Calculated properties

Calculations on the gas-phase dissociation C2F4⁻ → C2F3 + F⁻ (parent molecule: tetrafluoroethylene) with ωB97M-V//ωB97X-D3(BJ) (remark: not checked against measurements; the ion is at best metastable) yield a dissociation energy at 0 K of 2.13 eV. Calculations on an H atom (of a hydroxyl; nearest O at 0.970 and 2.08 Å; its O has Zn at 2.06 Å (which has 4 O), In at 2.30 Å (6 O), In at 2.37 Å (6 O)) at interstitial H (charge -1; as a hydroxyl; nearest metals Zn at 2.7 Å, In at 2.7 Å, In at 2.8 Å, Zn at 2.8 Å and In at 3.0 Å) in amorphous oxide of In and Zn in the atomic ratio 1:1 with HSE06 on r²SCAN geometries (remark: such values missed their lab check, which had only other elements; a learned potential made the glass; it may ionize in a larger cell; metals trap two of the electrons, and in HSE06 such forms are almost never as stable as charge +1; includes a lasting rearrangement of the glass) yield a quadrupole coupling C_Q of ²H of 0.285 MHz and a field-gradient asymmetry η of 0.02. Calculations on the gas-phase dissociative electron attachment e⁻ + SiF2(SMe) → SiF2⁻ + SMe with B2GP-PLYP-D3(BJ)//ωB97X-D3(BJ) (remark: not checked against measurements) yield a thermochemical threshold energy at 0 K of 1.38 eV. With r²SCAN+rVV10//rev-vdW-DF2, we obtain for the reaction MoH2Cp2* → MoH2(cyclo[CCHCHCHCH])(Cp)* + H* on Mo(321) (remark: the same calculation in rev-vdW-DF2 missed its lab check; it probably has a faster way to split) an activation barrier from the adsorbed reactant of 0.44 eV and an energy of the transition state relative to the gas-phase reactant of -4.63 eV. With r²SCAN+rVV10, we obtain for planar-constrained hexagonal h-GaN with 25% of the cations replaced by Mg and 12.5% by Ta (stress-free, one quasi-random Ga30Mg12Ta6N48 cell) (remark: not checked against measurements) a lattice constant a of 3.422 Å and a lattice constant c of 4.493 Å. With HSE, we obtain for (Mg, Nb)-codoped w-GaN with Mg on 16.7% and Nb on 8.33% of cation sites (stress-free, one quasi-random Ga36Mg8Nb4N48 cell, single domain) (remark: the same calculation in r2SCAN+rVV10 missed its lab check) a piezoelectric constant d33 of 4.5 pm/V, a piezoelectric constant d31 of -1.9 pm/V, a piezoelectric constant d15 of -2.9 pm/V and a piezoelectric constant d33,f of a clamped film (along c) of 3.28 pm/V. With HSE06 on r²SCAN geometries, we obtain for an O atom (of a hydroxyl; neighbours Ga at 1.92 Å (which has 5 O), Zn at 2.03 Å (5 O), In at 2.35 Å (4 O); H at 0.975 Å; 0.98 Å from the defect) at interstitial H (charge -1; as a hydroxyl; nearest metals Ga at 2.4 Å, Zn at 2.6 Å, Ga at 2.6 Å, Ga at 2.6 Å and In at 2.9 Å) in amorphous InGaZnO_x (In/Ga/Zn molar ratio 2/1/1) (remark: such values missed their lab check; a learned potential made the glass; the structure isn't a minimum in HSE06; metals trap two of the electrons, and in HSE06 such forms are almost never as stable as charge +1; includes a lasting rearrangement of the glass) a quadrupole coupling C_Q of ¹⁷O of -5.99 MHz and a field-gradient asymmetry η of 0.45. Calculations on the reaction Nb-O + H2O → Nb-OH + H-O of one molecule with one Nb-O bond in glassy Nb<sub>2</sub>O<sub>5</sub> (mean over 3 typical bonds) with r²SCAN+rVV10 (remark: barely checked against measurements; a learned potential made the glass; probably about 0.2 eV too low, to judge by coupled cluster on molecules; the search is unsure in glasses with a metal; at some sites the attacked bond doesn't fully break) yield a transition-state energy (relative to the free gas and the empty glass) of 0.49 eV. With scalar-relativistic MP2, we obtain for an isolated pair of neutral Br and Nb atoms (lowest electronic state found, relative to the separate atoms) (remark: not checked against measurements) an interaction energy (0.9 Å apart) of 275.5 eV, an interaction energy (1 Å apart) of 179.6 eV, an interaction energy (1.1 Å apart) of 117.4 eV, an interaction energy (1.2 Å apart) of 77.66 eV, an interaction energy (1.3 Å apart) of 50.45 eV and an interaction energy (1.4 Å apart) of 31.71 eV. Calculations on a lattice vacancy in cubic Cu (Fm-3m, no. 225) (in a larger cell of 256 sites) with GGA-PBEsol (remark: the same calculation in r2SCAN missed its lab check on diffusion in compounds, but not in pure metals) yield a migration barrier of 0.82 eV. Calculations on the reaction MoOI* → MoO* + I* on Mo/Si-terminated tetragonal MoSi2(110) with rev-vdW-DF2 (remark: this method missed its lab check; the saddle has no imaginary mode on a rigid slab) yield an activation barrier from the adsorbed reactant of 1.46 eV. With LAK on r²SCAN geometries, we obtain for an In atom (neighbours O at 2.10, 2.12, 2.15, 2.23 and 2.36 Å; nearest metal Ga at 3.05 Å; 2.17 Å from the defect) with the most spin in its sphere at an O vacancy (charge +1; the missing O was bonded to 3 In and 1 Ga; nearest metals In at 2.1 Å, In at 2.2 Å, In at 2.3 Å, Ga at 2.3 Å and Ga at 3.3 Å) in non-crystalline InGaZnO<sub>4</sub> (remark: not checked against measurements; a learned potential made the glass; it may ionize in a larger cell; the isotropic part lacks core polarization; this form is never the stable one in HSE06) an isotropic ¹¹⁵In hyperfine coupling of 1717 MHz, a principal ¹¹⁵In hyperfine value (smallest in size) of 1665 MHz, a principal ¹¹⁵In hyperfine value (middle in size) of 1668 MHz and a principal ¹¹⁵In hyperfine value (largest in size) of 1818 MHz.